First-principles data

tetragonal Au2YSi2 (#139) by r²SCAN -> magnetization M 0.00 Bohr magnetons per atom
defect chalcopyrite Ga2CdTe4 by r2SCAN+rVV10 -> magnetization M 0.00 Bohr magnetons per atom
tetragonal GaZn3Sr (#107) by r²SCAN -> magnetization M 0.00 Bohr magnetons per atom
ScNbNi2Sn2 (R3m) by r²SCAN -> magnetization M 0.00 Bohr magnetons per atom